Computed values

## (1 1 0) Ir4Rh5Ni surface (P4/mmm, tetragonal), 7.6 Å thick film
r2SCAN meta-GGA results
net magnetic moment μ: 0.20 μB per atom

## (1 1 0) WFePt2 surface (P4/mmm, tetragonal), 5.8 Å thick film
HSE06 hybrid DFT results
net magnetic moment μ: 0.83 μB per atom

## (1 1 0) Ti3Ru surface (Fm-3m, cubic), 6.6 Å thick film
BEEF-vdW results
net magnetic moment μ: 0.21 μB per atom

## (0 0 1) VO surface (P4/nmm, tetragonal), 4.5 Å thick film
HSE06 hybrid DFT results
net magnetic moment μ: 1.45 μB per atom

## Pt4NiAg (P4/mmm, tetragonal)
HSE06 hybrid DFT results
net magnetic moment μ: 0.36 μB per atom

## (11-20) PdNiCu2 surface (R-3m, rhombohedral), 5.2 Å thick film
HSE06 hybrid DFT results
net magnetic moment μ: 0.25 μB per atom

## MnCo2Pb (Fm-3m, cubic)
WC results
net magnetic moment μ: 1.27 μB per atom

## Gd2O3, slab cut parallel to the (11-20) plane, ca. 7 Å thick, outermost gadolinium exchanged for lanthanum
MVS results
net magnetic moment μ: 1.40 μB per atom